Calculated properties

| Formula | Symmetry | Case | Functional | Computed E_gap [eV] |
|---|---|---|---|---|
| SrCaHgAs2 | Cmc2_1 | (110) slab, thickness t = 12.7 Å | WC | 0.60 |
| NiIn3 | P4_2/mnm | - | HSEsol | 0.00 |